## ordered CdS0.5Te0.5 in R3m, no. 160, uniaxial strain ∥ [1-100]: +2%
Stillinger-Weber (force field) results
strain energy per atom: 2.351 meV per atom
σ_uniaxial (tensile > 0): 1.316 GPa

## TaWMo2N2 in P2_1/m, no. 11, uniaxial strain ∥ [100]: -1.5%
PBEsol results
remark: doubtful
strain energy per atom: 3.362 meV per atom

## IrNi3Si2 in P-3m1
PBE results
density of states within about 0.2 eV of the Fermi energy: 0.408 states/eV per atom

## Hf4Zr2C3N3 in Cm, no. 8
vdW-DF-cx results
theoretical VBM–CBM gap: 0.0 eV

## BAlN2 in P-4m2, no. 115, -1.5% biaxial strain in (001), no Poisson relaxation
PBEsol results
strain energy per atom: 7.903 meV per atom
half-trace of the in-plane stress tensor (compression negative): -9.706 GPa

## ordered Si0.5Ge2.5P4 in Pm, no. 6
PET-OMat-S (machine-learned potential) results
remark: without LO-TO splitting
ω_max(Γ): 487 cm-1

## ordered Hf0.25Zr0.25Ti0.5O2 in I-4, no. 82, +2.4% biaxial strain in (001), no Poisson relaxation
PBE results
half-trace of the in-plane stress tensor (compression negative): 11.50 GPa

## ordered Sr0.5Ca0.5RuO3 in Imm2, no. 44, uniaxial strain ∥ [100]: -1%
PBEsol results
density of states within about 0.2 eV of the Fermi energy: 0.556 states/eV per atom
degree of spin polarisation around E_F: -23.41 %
largest atomic spin magnetic moment: 1.215 μ_B
strain energy per atom: 0.676 meV per atom
σ_uniaxial (tensile > 0): -1.915 GPa

## fluorite thoria, shear strain of +3.6% between the [001] and [110] directions
LAK results
strain energy per atom: 4.143 meV per atom
shear stress σ_s: 2.446 GPa

## EuSn3 in Pm-3m, no. 221
r2SCAN results
remark: not the ground state; doubtful
density of states within about 0.2 eV of the Fermi energy: 0.450 states/eV per atom
mean Fermi velocity ⟨v_F⟩: 4.302 10⁵ m/s

## As2SeS2, free-standing 2D crystal, in-plane strain: -2%, biaxial
PBE results
VBM depth below vacuum: 5.6 eV

## diindium tritelluride, free-standing 2D crystal, in-plane strain: +0.75%, biaxial
revPBE results
theoretical VBM–CBM gap: 0.0 eV